We ran DFT-r2SCAN on Al5Ga3N8 (Cm) (remark: doubtful: it includes the strain energy of another functional's geometry) and found that its excess enthalpy over a mechanical mixture of P63mc GaN and P63mc AlN is 3.612 meV atom⁻¹.

We ran DFT-PBEsol on monoclinic ordered Al$_{0.5}$Ga$_{0.5}$N (#8) and found that its excess enthalpy over a mechanical mixture of P63mc GaN and P63mc AlN is 1.836 meV atom⁻¹.